tin-doped ZrO2, monoclinic P21/c polymorph, 18.8% cation-site doping, stress-free, one quasi-random Zr26Sn6O64 cell
functional: r²SCAN+rVV10
average dynamical charge of Sn, Born (transverse): 4.52 e
average dynamical charge of Zr, Born (transverse): 5.27 e
average dynamical charge of O, Born (transverse): -2.56 e

tin-doped ZrO2, monoclinic P21/c polymorph, 12.5% cation-site doping, stress-free, one quasi-random Zr28Sn4O64 cell
functional: r²SCAN+rVV10
average dynamical charge of Sn, Born (transverse): 4.59 e
average dynamical charge of Zr, Born (transverse): 5.27 e
average dynamical charge of O, Born (transverse): -2.59 e